Computed values

C16H12MnN8 (C2/c) by r²SCAN+rVV10 => mean-field transition temperature TMF 9.6 K, Curie–Weiss temperature -9.6 K, energy width of the spin-wave spectrum 0.99 meV, maximum magnon propagation speed 1.1 km/s
RaFeN3 (Cmcm) by r2SCAN => mean-field transition temperature TMF 2290 K, Curie–Weiss temperature -572 K, energy width of the spin-wave spectrum 670 meV, maximum magnon propagation speed 190 km/s, minimum magnon velocity v_min 11 km/s
BaPdCr2O8 (P-3) by r2SCAN => mean-field transition temperature TMF 99 K, Curie–Weiss temperature 98 K
BaCaCuO3 (C2/m) by r2SCAN => mean-field transition temperature TMF 460 K, Curie–Weiss temperature -339 K, energy width of the spin-wave spectrum 488 meV, maximum magnon propagation speed 290 km/s
Sr4SnRuO8 (P4/mmm) by r2SCAN => mean-field transition temperature TMF 427 K, Curie–Weiss temperature 427 K, energy width of the spin-wave spectrum 345 meV
LiBa3RhO6 (C2/c) by r2SCAN => mean-field transition temperature TMF 18 K, Curie–Weiss temperature 18 K, energy width of the spin-wave spectrum 11 meV
CrVSe3 (P21/m) by r2SCAN => mean-field transition temperature TMF 886 K, Curie–Weiss temperature 381 K, energy width of the spin-wave spectrum 394 meV, maximum magnon propagation speed 6.5 km/s, minimum magnon velocity v_min 1.5 km/s
Fr3Mn2I8 (R-3m) by r2SCAN => mean-field transition temperature TMF 162 K, Curie–Weiss temperature 161 K